formula; symmetry; case; method; isomer shift against InSb (Sb) [mm/s]; quadrupole coupling (Sb) [mm/s]; field gradient Vzz (Sb) [×10²¹ V/m²]; field gradient's asymmetry (Sb)
Sr3CrSbO7; I4mm; 121Sb Mössbauer spectrum; r2SCAN; 8.46; 7.85; -17.9; 0.00
Pd3BiSb; C2/m; 121Sb Mössbauer parameters; r2SCAN; 0.20; 7.65; -17.5; 0.06
CdGaSbO5; C2/c; 121Sb Mössbauer parameters; r2SCAN; 8.51; 1.78; -4.07; 0.49
Ba2Pt6SnSb; C2/m; 121Sb Mössbauer parameters; r2SCAN; 2.57; -2.61; 5.94; 0.42
Ag5SbS4; Cmc21; 121Sb Mössbauer spectrum; r2SCAN; -3.64; 11.24; -25.6; 0.11
SbOF; Pnma; 121Sb Mössbauer spectrum; r2SCAN+rVV10; -6.58; 17.41; -39.7; 0.30
Ag2SnSbSe4; I4/mmm; 121Sb Mössbauer spectrum; r2SCAN+rVV10; -5.58; 1.09; -2.48; 0.00
C24H24Cl6Sb; P-1; 121Sb Mössbauer spectrum; r2SCAN+rVV10; 4.80; 0.63; 1.43; 1
NbSbO4; Cm; 121Sb Mössbauer parameters; r2SCAN; -4.40; 11.91; -27.2; 0.29
SrPt2SnSb; P21/m; 121Sb Mössbauer parameters; r2SCAN; -0.13; 7.56; -17.2; 0.41
Ag3Sb2F18; P21/c; 121Sb Mössbauer parameters; r2SCAN+rVV10; 9.80; -4.39; 10.0; 0.33
Li4FeSbPo2O12; P1; 121Sb Mössbauer parameters; r2SCAN; 8.11; 1.59; -3.63; 0.05